First-principles data

Q: What does AMSET without the carriers' screening of phonons (r²SCAN's bands fitted to HSE06's, with spin-orbit coupling) give for SiSe in P2_1/c (temperature: 600, bands: hse06, carriers: holes, doping: 19)?
A: The POP share of the total hole scattering rate at 600 K (pure crystal) is 86 %, the 1/τ_POP (holes, pure crystal, 600 K) is 160.0 per ps, the AMSET electrical conductivity at 600 K for a hole concentration of 10¹⁹ cm⁻³ is 19 S/cm and the thermoelectric power from AMSET for 10¹⁹ holes/cm³ at 600 K is 388 μV/K.

Task: estimate the AMSET without the carriers' screening of phonons (r²SCAN's bands fitted to HSE06's, with spin-orbit coupling) result for Y2ScN3 in P-3m1.
Answer: POP share of the total hole scattering rate at 600 K (pure crystal) 99 %, AMSET peak σS² along the most favorable axis divided by σS² along the least favorable axis at equal p-type doping and 600 K 1.1, doping-optimised p-type AMSET power factor along the most favourable axis at 600 K 15.4 μW/(cm K²), AMSET electrical conductivity at 600 K for a hole concentration of 10¹⁹ cm⁻³ 39 S/cm and AMSET carrier mobility at a p-type doping level of 10¹⁹ cm⁻³ and T = 600 K 24 cm² V⁻¹ s⁻¹